We ran r2SCAN+D4 on a (10-11) slab of Na₃Bi (sodium bismuthide) (P-3c1) (film thickness 10.3 Å) and found that its electron affinity χ is 3.00 eV.